[r2SCAN meta-GGA] In₅Ga₃As₈ [Pmm2], Pmm2 ordered phase, 38% dissimilar pairs: mean atomic volume = 26.3 Å³/atom
[DFT (PBEsol)] Ir3Cd7 [Im-3m], -1% biaxial strain in the (111) plane: mean atomic volume = 20.3 Å³/atom
[DFT (PBEsol)] Ga₂SnTe [I-42d], +3% uniaxial deformation along [100]: mean atomic volume = 29.9 Å³/atom
[DFT (PBEsol)] Ta3Os [Pm-3n], +1.5% uniaxial strain along [110]: mean atomic volume = 16.8 Å³/atom
[HSE06+D3(BJ)] C₁₂H₁₆NiO₂Te₈ [P-1]: mean atomic volume = 13.9 Å³/atom
[r2SCAN+SOC] Ta₄MgC₂As [P-6m2]: mean atomic volume = 15.0 Å³/atom
[MACE-MPA-0 (machine-learned potential)] CsCuCoS₂ [I-4m2]: mean atomic volume = 21.6 Å³/atom
[MACE-MPA-0 (machine-learned potential)] Cr₄CoNiB₄ [Pmmm]: mean atomic volume = 8.7 Å³/atom